Calculated properties

1. Ca4Ga2Al [R-3m]: PBEsol (remark: without LO-TO splitting) top optical phonon 236 cm⁻¹
2. TiFeCoGa [F-43m]: PBEsol bulk modulus 216 GPa
3. Zr3S2Se4 [R3], at 1 GPa: r2SCAN+D3(BJ) computed band gap 0.67 eV
4. BeCd3TeS3 [R3m]: PBEsol+D3 elastic constant C33 114.1 GPa, elastic constant C44 19.01 GPa, Poisson's ratio (Hill average) 0.354, longitudinal speed of sound in a polycrystal 4.285 km/s, transverse speed of sound in a polycrystal 2.036 km/s, elastic Debye temperature 239.7 K
5. NaSnAlF6 [P1]: PBEsol lowest optical phonon at the zone centre (negative if imaginary) 66.77 cm⁻¹, mean electronic relative permittivity 2.444, long-wavelength refractive index (mean over directions) 1.563
6. Ca2GeI6 [R-3m], on the lattice of Sr2GeI6: HSE06+D3(BJ) (remark: without LO-TO splitting) top optical phonon 226 cm⁻¹
7. Ge2Pb7C [R3m]: LDA energy of formation 0.61 eV per atom
8. Heusler TiCu2Al, +3% axial strain along [110] at fixed cross-section: HSE06 lowest optical phonon at the zone centre (negative if imaginary) 127.9 cm⁻¹